α-quartz SiO2(10-10) slab with vicinal silanols at 7.6 per nm², band of the O-H stretch of hydrogen-bonded OH bonded to Hf and Si (the lower in wavenumber of 2 such; one mode per cell) at the reacting site after the step O-H* + HfCl4 → O-HfCl3* + HCl, 1.3 nm² cell
functional: rev-vdW-DF2
remark: such values missed their lab check in r2SCAN+rVV10; the product may have lower forms
vibrational frequency in the harmonic approximation: 3193 cm⁻¹

germanium, (Sn_Ge–N_Ge) defect complex, at the measured lattice, charge -1, Cs symmetry, local vibrational mode: the highest of 2
functional: r2SCAN
remark: the structure may be metastable in r2SCAN
vibrational frequency in the harmonic approximation: 626 cm⁻¹
ω_harm (64-site cell, 1 k-point): 623 cm⁻¹
ν̃_harm (¹⁴N → ¹⁵N at the defect's N): 606 cm⁻¹

β-Si3N4(0001) with 6.0 NH2 and 6.0 NH per nm², band of the antisymmetric Ru-C stretch of CH bonded to two C and Ru (mixed with the skeletal bend at CH bonded to two C and Ru; one mode per cell) at the reacting site after the step Ru(chd)(CO)3 → Ru(chd)(CO)2* + CO (chd = 1,3-cyclohexadiene), 1.5 nm² cell
functional: rev-vdW-DF2
remark: such values missed their lab check in r2SCAN+rVV10; the product may have lower forms
vibrational frequency in the harmonic approximation: 319 cm⁻¹

4H-silicon carbide in P63mc, no. 186, (B_Si–B_Si) defect complex, 4H polytype, charge -1, C1 symmetry, local vibrational mode: the highest of 5, mostly of atoms other than the defect's B and B, in a phonon gap
functional: HSE06 at r2SCAN's lattice
remark: its lab check passed, but had no case like this
vibrational frequency in the harmonic approximation: 725 cm⁻¹

hydroxylated α-Al2O3(0001), with 15.3 bridging OH per nm², band of the Mo-F stretch of F bonded to Mo (the higher in wavenumber of 2 such; one mode per cell) at the reacting site after the step O-H* + MoF6 → O-MoF5* + HF, 1.4 nm² cell
functional: PBEsol
remark: such values missed their lab check in r2SCAN+rVV10; the product may have lower forms
vibrational frequency in the harmonic approximation: 662 cm⁻¹

CaF2 in Fm-3m, Na on Ca's site next to interstitial H, charge 0, C2v symmetry, local vibrational mode: the 3rd highest of 4, a bend or wag of H across its bonds to F and F
functional: r2SCAN
vibrational frequency in the harmonic approximation: 1089 cm⁻¹
harmonic LVM frequency ω after D-for-H substitution at the defect: 789 cm⁻¹

bare Mo(110), band of the rock of CH3 bonded to C (mixed with the twist of CH2 bonded to C and three Mo; the lower in wavenumber of 2 such; one mode per cell) at the reacting site before the step Et* → CH2=CH2* + H* (earlier: Et is adsorbed alone), 1.1 nm² cell
functional: PBEsol
remark: such values missed their lab check in r2SCAN+rVV10
vibrational frequency in the harmonic approximation: 910 cm⁻¹

(001) face of silicon (2×1 structure, rest of the surface covered with H), band of the Si-C stretch of CH3 bonded to Si (one mode per cell) at the reacting site after the step SiH3CH3(g) → SiH3* + CH3* (at the two atoms of one dimer (bare Si and bare Si)), 2.4 nm² cell
functional: rev-vdW-DF2
remark: the product may have lower forms
vibrational frequency in the harmonic approximation: 660 cm⁻¹

A-lanthanum oxide, (H_i–Ge_La) defect complex, charge +2, C1 symmetry, local vibrational mode: the 3rd highest of 3 found about its light atoms, a bend or wag of H across its bond to O
functional: PBEsol at r2SCAN's lattice
vibrational frequency in the harmonic approximation: 889 cm⁻¹

hydroxylated monoclinic HfO2(-111), with 2.3 terminal OH and 2.3 bridging OH per nm², band of the C-H stretch of CH bonded to two C and Ru (4 modes per cell) at the reacting site after the step O-H* + Ru(EtCp)(dmpd) → O-Ru(EtCp)* + Hdmpd (dmpd = 2,4-dimethylpentadienyl), 1.3 nm² cell
functional: PBEsol
remark: such values missed their lab check in r2SCAN+rVV10; the product may have lower forms
intensity-weighted centroid of the harmonic frequencies: 3128 cm⁻¹

wurtzite ZnO in P63mc, N on O's site next to a vacancy of Zn, charge -2, Cs symmetry, local vibrational mode: the highest of 3
functional: HSE06 at r2SCAN's lattice
remark: its lab check passed, but had no case like this
vibrational frequency in the harmonic approximation: 664 cm⁻¹

cubic yttrium oxide in Ia-3, no. 206, O_i, charge +2, C1 symmetry, local vibrational mode: the 2nd highest of 2, an asymmetric O-O-O stretch
functional: HSE06 at r2SCAN's lattice
remark: its lab check passed, but had no case like this
vibrational frequency in the harmonic approximation: 854 cm⁻¹